Calculations on carbon-site boron adjacent to carbon-site chlorine in 4H-silicon carbide [P63mc] (4H polytype, charge -1, spin 1/2, on the hexagonal site of C and the quasi-cubic site of C, about C1 symmetry, nucleus: C with 4 Si at 1.84 to 1.90 Å, 1.84 Å from the atom with the most spin) with HSE06 yield an isotropic ¹³C hyperfine coupling constant of 35.5 MHz, an axial component b of the carbon-13 hyperfine tensor (A∥ = a + 2b) of 2.25 MHz, a spin density integrated over the atom's Voronoi cell of 0.034 electrons, a site-projected net spin of s character (PAW sphere) of 0.005 electrons and a p contribution to the site's PAW-sphere spin magnetisation of 0.007 electrons.